* Zn3B2O6 [P-1], (110) surface plane, ZnO-terminated, with ZnO2 beneath, from the bulk band edges: DFT (r2SCAN) E_vac − E_VBM 7.07 eV
* MnK6S4 [P6_3mc], (11-20) surface plane, K-terminated, with KS beneath, from the bulk band edges: r²SCAN+rVV10 E_vac − E_VBM 2.46 eV
* PbTi2O6 [C2/m], (001) surface, ending in O over Ti, from the bulk band edges: hybrid DFT (HSE06) E_vac − E_VBM 8.14 eV
* LaAgSe2O8 [P-1], (001) surface plane, O-terminated, with O and O beneath, from the bulk band edges: DFT (r2SCAN) E_vac − E_VBM 7.27 eV
* C10H8CoN6O4S2 [P-1], (111) surface plane, terminated by H (out of CHN), with H and C beneath, from the bulk band edges: hybrid DFT (HSE06) E_vac − E_VBM 5.89 eV
* Y2Se3 [Fddd], (103) surface, ending in Y2Se3 over Y2Se3, from the bulk band edges: r²SCAN+rVV10 E_vac − E_VBM 5.55 eV
* CdHgTe2 [Cm], (010) surface plane, CdHgTe2-terminated, with CdHgTe2 beneath, from the bulk band edges: r²SCAN+rVV10 E_vac − E_VBM 5.18 eV
* PtMn2S6 [C2/m], (20-1) surface plane, terminated by 3 S, with Mn2Pt beneath, from the bulk band edges: hybrid DFT (HSE06) E_vac − E_VBM 6.35 eV
* Zn3MgS4 [Pm], (001) surface plane, ZnS-terminated, with ZnS and MgS beneath, from the bulk band edges: DFT (r2SCAN) E_vac − E_VBM 6.45 eV
* Ba2Ti7O16 [R-3], (11-23) surface, ending in 2 O over 3 O, from the bulk band edges: hybrid DFT (HSE06) E_vac − E_VBM 6.88 eV
* CdMg2SeS2 [Cmc2_1], (110) surface plane, MgS-terminated, with CdSe beneath, from the bulk band edges: hybrid DFT (HSE06) E_vac − E_VBM 7.08 eV
* YSc3B4O12 [R32], (11-23) surface plane, terminated by half a plane of O, with half a plane of Sc, B, 2 O, 2 O (out of 3 O), half a plane of B, Sc, 2 O, 2 O and B beneath, from the bulk band edges: DFT (r2SCAN) E_vac − E_VBM 7.06 eV